1. the reaction SiI2OCH3* → CH3O* + SiI2* on Si-terminated ZrSi2(021) (axes c < a < b): optB88-vdW//rev-vdW-DF2 (remark: not checked against measurements) energy change of the surface reaction, each species adsorbed on its own -0.25 eV
2. Ga$_{2}$O$_{3}$ (amorphous), O atom (neighbours Ga at 1.84 Å (which has 4 O), Ga at 1.85 Å (4 O), Ga at 2.11 Å (6 O); 3.77 Å from the defect) at an O vacancy (charge +2; the missing O was bonded to 3 Ga; nearest metals Ga at 1.6 Å, Ga at 2.5 Å, Ga at 2.7 Å, Ga at 3.2 Å and Ga at 3.3 Å), 1 eV broadening, energy scale calibrated to ZnO's measured peak: LAK with a full core hole on r2SCAN geometries (remark: not checked against measurements; a learned potential made the glass) O K-edge absorption cross section at the 1st of 4 peaks 0.85 Mb, O K-edge absorption cross section at the 2nd of 4 peaks 1.14 Mb, σ$_{abs}$ at the 3rd of 4 O K-edge peaks 0.74 Mb, O K-edge XAS peak cross-section (peak 4 of 4) 0.44 Mb
3. tetragonal (P42/nmc) HfO2 with Gd on 12.5% of the cation sites and compensating vacancies on 3.12% of the O sites, clamped to the polar phase's (001) plane at 0% biaxial strain, in its own lowest orientation, one quasi-random Hf28Gd4O62 cell: r2SCAN+rVV10 (remark: the tetragonal cell is distorted, and is tetragonal only on average) mean Bader charge on Gd atoms 2.21 e
4. monoclinic hafnium dioxide in #14, complex of substitutional Sc on the Hf site and an O vacancy ($\mathrm{Sc_{Hf}}$–$\mathrm{V_{O}}$), charge 0, spin 1/2, on the O site with 3 Hf at a mean 2.08 Å, about C1 symmetry: hybrid DFT (HSE06) spin population summed over all Hf atoms 0.52 electrons, spin population summed over all O atoms 0.32 electrons, spin population summed over all Sc atoms 0.15 electrons
5. Pb2ZrTiO6 in R3m, interstitial Ni: hybrid DFT (HSE06) (remark: a lower state may be missing; less sure for a partly filled d or f shell; the host's gap is unsure; this method missed its lab check) (0/1+) charge transition level below the CBM 0.05 eV
6. sublimation In2(C8H15N2)2(Me)4(s) → In2(C8H15N2)2(Me)4(g) (C8H15N2 has SMILES CC(C)(C)N=C1CCC[N-]1), molecular crystal, space group P21/c, 4 formula units per primitive cell, hypothetical packing copied from the Al analogue: r2SCAN-D4//rev-vdW-DF2 (remark: the same calculation in rev-vdW-DF2 missed its lab check on differences between like compounds; the real compound may be bridged, and far less volatile) electronic sublimation energy (no vibrational corrections) 126.8 kJ/mol, sublimation enthalpy at 298 K from the static energy with a −2RT correction 121.8 kJ/mol, static sublimation energy (D4 dispersion term only) 90.9 kJ/mol
7. free-standing (-111) slab of monoclinic (P21/c) ZrO$_{2}$ with 6 cation layers, bare, doped with 2 In for Zr and 1 O vacancy per 44 Å² cell, dopants in the outermost cation layer: r2SCAN+rVV10 (remark: not checked against measurements) site-averaged indium effective coordination number 5.35, average bond length around indium 2.178 angstrom, average Bader charge on the indium atoms 1.92 e, closest In···In contact distance 3.37 angstrom, shortest In–V_O distance 2.20 angstrom, mean change of the bond vectors well away from the dopants 0.01 angstrom
8. elementary step Ir(cyclo[CH$_{2}$CHCHCHCHCH])(EtCp)(ads) → Ir(EtCp)(ads) + cyclo[CH$_{2}$CHCHCHCHCH](ads) on Ir(100): r2SCAN+rVV10//rev-vdW-DF2 (remark: the same calculation in rev-vdW-DF2 missed its lab check; an adsorbate's ring lies on the surface, and has nearly left its metal) energy barrier for the surface reaction from the adsorbed initial state 0.80 eV
9. single Au adatom on monolayer WS$_{2}$ under 1.5% of biaxial tension: r2SCAN+rVV10 (remark: this method missed its lab check on barriers) lowest-barrier direction's hop activation energy 0.101 eV
10. amorphous multicomponent oxide with In, Ga and Zn cations in a mole ratio of 5:1:6, interstitial H (charge 0; as H on metal; nearest metals Zn at 1.8 Å, Zn at 1.8 Å, Zn at 1.8 Å, In at 2.9 Å and Zn at 3.3 Å): hybrid DFT (HSE06) (remark: not checked against measurements; a learned potential made the glass; the structure isn't a minimum in HSE06) formation energy of this charge state above the mean of its two neighbours, positive if never stable, hydride only at -1 2.28 eV
11. Ca-Si co-doped wurtzite Al$_{0.67}$Sc$_{0.33}$N with 8.33% Ca and 8.33% Si on the cation sites, stress-free, one quasi-random Al24Sc16Si4Ca4N48 cell, uniform polarization reversal through the layered hexagonal structure: DFT (LDA) (remark: the same calculation in r2SCAN+rVV10 missed its lab check; real films switch at far lower fields) intrinsic coercive field from the maximum slope of the switching path, forward 10.5 MV/cm, intrinsic switching field from the maximum slope of the energy path, backward 9.4 MV/cm
12. amorphous In-Zn oxide (In:Zn = 2:1), In atom (neighbours O at 2.09, 2.14, 2.21 and 2.23 Å; H at 2.14 Å; nearest metal In at 3.17 Å; 1.76 Å from the defect) at an O vacancy with one H 3.1 Å away (charge 0; as H on metal; the missing O was bonded to 3 In and 1 Zn; the metals nearest to the vacant site are In at 1.8 Å, In at 2.2 Å, In at 2.2 Å, In at 3.4 Å and In at 3.5 Å): HSE06 on r2SCAN geometries (remark: not checked against measurements; a learned potential made the glass; the structure isn't a minimum in HSE06; this method's Ga and In couplings were 30 to 70% too small in two measured radicals; the isotropic part lacks core polarization; this form is never the stable one in HSE06) isotropic hyperfine constant A$_{iso}$ of ¹¹⁵In 1346 MHz, smallest-magnitude principal value of the ¹¹⁵In hyperfine tensor 1288 MHz, principal ¹¹⁵In hyperfine coupling constant of intermediate magnitude 1292 MHz, ¹¹⁵In hyperfine interaction along the principal axis of strongest coupling 1460 MHz